Simulation summary

1. Ni4ZnAl [C2/m]: DFT-PBEsol elastic Debye temperature 431.9 K